First-principles data

| Crystal | Space group | Method | Result |
|---|---|---|---|
| Ta5WN6 | #174 | PET-OMAD-S (machine-learned potential) | C44 201.7 GPa; ν (Hill average) 0.262; isotropic aggregate VP 6.091 km/s; transverse wave speed cT in a polycrystalline solid 3.462 km/s; Debye temperature ΘD from the average sound velocity 513.2 K |
| SrHfIrAl | #216 | BEEF-vdW | C44 20.76 GPa; median energy of optical excitations 2.096 eV; ν (Hill average) 0.385; isotropic aggregate VP 3.723 km/s; transverse wave speed cT in a polycrystalline solid 1.608 km/s; Debye temperature ΘD from the average sound velocity 200.6 K |
| Ta4GaGeC2 | #187 | PET-OMat-S (machine-learned potential) | C44 137.2 GPa; ν (Hill average) 0.273; isotropic aggregate VP 5.113 km/s; transverse wave speed cT in a polycrystalline solid 2.859 km/s; Debye temperature ΘD from the average sound velocity 389.7 K |
| SrCdSn | #186 | PET-OMat-S (machine-learned potential) | C44 32.84 GPa; ν (Hill average) 0.223; isotropic aggregate VP 3.456 km/s; transverse wave speed cT in a polycrystalline solid 2.063 km/s; Debye temperature ΘD from the average sound velocity 219.3 K |